Simulation summary

MnFe5Ni6 in C2/m, (100) surface, 18.2 Å film by MEAM (force field) => E_surf 1.94 J m-2
gallium antimonide(0001) in R-3m, #166, 14.2 Å slab by HSE06 (remark: doubtful: it includes the strain energy of another functional's geometry) => E_surf 0.80 J m-2
Ga-III in I4/mmm, (110) surface, 9.9 Å film by r²SCAN => E_surf 0.59 J m-2; vs expt.: Ga (Cmce): mean surface energy = 0.77 J/m² (293 K)
Ag2Pt3(10-11) in R-3m, #166, 9.6 Å slab by r²SCAN+SOC (remark: doubtful: it includes the strain energy of another functional's geometry) => E_surf 1.66 J m-2
ordered ZnS0.4Te0.6(100) in I-4m2, #119, 8.2 Å slab by PBEsol => E_surf 0.34 J m-2
Cs2Pb2STe2(010) in C2/m, #12, 10.5 Å slab by HSE06 => E_surf 0.13 J m-2
CoPt2Rh6(100) in C2/m, #12, 5.4 Å slab by MACE-MPA-0 (machine-learned potential) => E_surf 2.34 J m-2
NiPt5(010) in Cmmm, #65, 17.4 Å slab by optB86b-vdW (remark: doubtful: it includes the strain energy of another functional's geometry) => E_surf 2.15 J m-2
TaWN2 in P3m1, (11-20) surface, 6.0 Å film by HSE03 (remark: doubtful: it includes the strain energy of another functional's geometry) => E_surf 1.10 J m-2
Ca2NiWO6 in P21/c, (010) surface, 8.3 Å film by vdW-DF-cx (remark: doubtful: it includes the strain energy of another functional's geometry) => E_surf 1.63 J m-2
AsBa2BiCd(110) in Cmc21, #36, 4.6 Å slab by r²SCAN => E_surf 0.50 J m-2
YMoN3 in Pmc21, (110) surface, 12.1 Å film by r²SCAN => E_surf 1.42 J m-2
ordered Hf0.5Zr0.5B2(11-20) in P6/mmm, #191, 9.4 Å slab by HISS+SOC (remark: doubtful: it includes the strain energy of another functional's geometry) => E_surf 4.09 J m-2
Ag6Al(001) in C2/m, #12, 12.6 Å slab by EAM (force field) => E_surf 1.11 J m-2
Br6Cs2HgSn(10-10) in R-3, #148, 9.2 Å slab by HISS (remark: doubtful: it includes the strain energy of another functional's geometry) => E_surf 0.02 J m-2
AlZn(110) in P4/mmm, #123, 6.0 Å slab by SOGGA (remark: doubtful: it includes the strain energy of another functional's geometry) => E_surf 1.22 J m-2
Ca3SrZn(010) in Cm, #8, 8.2 Å slab by AM05 (remark: doubtful: it includes the strain energy of another functional's geometry) => E_surf 0.77 J m-2
Ti2Rh3Cu in P-3m1, (10-10) surface, 11.1 Å film by PET-OMat-S (machine-learned potential) => E_surf 2.06 J m-2
Mo2TaTi(110) in P4mm, #99, 11.1 Å slab by PBEsol => E_surf 2.65 J m-2
BaMgAgGe2 in I-4m2, (100) surface, 6.8 Å film by PBEsol => E_surf 0.96 J m-2
Nb4SnC2P in P-6m2, (11-20) surface, 4.9 Å film by HSE06 (remark: doubtful: it includes the strain energy of another functional's geometry) => E_surf 2.31 J m-2
Se3SiY4(100) in I4/mmm, #139, 8.6 Å slab by r²SCAN+SOC (remark: doubtful: it includes the strain energy of another functional's geometry) => E_surf 0.65 J m-2
Cu2PdY3(110) in P4/mmm, #123, 9.7 Å slab by rVV10 (remark: doubtful: it includes the strain energy of another functional's geometry) => E_surf 1.20 J m-2
FeCoPt in I4mm, (110) surface, 7.6 Å film by HSEsol (remark: doubtful: it includes the strain energy of another functional's geometry) => E_surf 2.40 J m-2
ordered PbSe0.5Te0.5(110) in Pmn21, #31, 12.6 Å slab by r²SCAN => E_surf 0.32 J m-2
CdHg3S2Te2 in R3m, (11-20) surface, 4.4 Å film by MACE-MPA-0+D3(BJ) (machine-learned potential) => E_surf 0.23 J m-2
ordered AlP0.2As0.2Sb0.6(100) in Imm2, #44, 8.4 Å slab by SG4 (remark: doubtful: it includes the strain energy of another functional's geometry) => E_surf 0.65 J m-2
TaMo2Si6 in C2/m, (100) surface, 11.8 Å film by BEEF-vdW (remark: doubtful: it includes the strain energy of another functional's geometry) => E_surf 2.50 J m-2
Au3InSb2(110) in I4/mmm, #139, 8.4 Å slab by r²SCAN+SOC (remark: doubtful: it includes the strain energy of another functional's geometry) => E_surf 0.43 J m-2
MgNSc2(10-10) in P63/mmc, #194, 13.9 Å slab by r²SCAN => E_surf 1.48 J m-2
AgAuK2Te2(11-20) in P-6m2, #187, 9.4 Å slab by MACE-MPA-0 (machine-learned potential) => E_surf 0.27 J m-2
Cs2HPbSb(010) in P21/m, #11, 13.9 Å slab by LDA (remark: doubtful: it includes the strain energy of another functional's geometry) => E_surf 0.38 J m-2